{"compound": "Zn(C2H5)2 adsorbed on Ir(111) precovered with 3.1 acac per nm²", "system": "1.61 nm² cell, acac: acetylacetonate", "method": "RPBE//rev-vdW-DF2", "remark": "the same calculation in rev-vdW-DF2 missed its lab check on clean surfaces; it may split as it lands; an adsorbed state may be short-lived; the layer has a lower arrangement that the search missed; the search may have missed a lower arrangement of the layer; the clean surface's cell may differ in width; it binds differently on the clean surface", "change in adsorption energy relative to the clean surface (positive = weaker binding) [eV]": 0.27}